HSE06 hybrid DFT run on CoS (No. 216) finished: calculated lowest direct bandgap = 3.09 eV, calculated density = 3.92 g/cm3; vs experiment: CoS (phase not stated): density 5.45 g/cm³ (described as amorphous powder)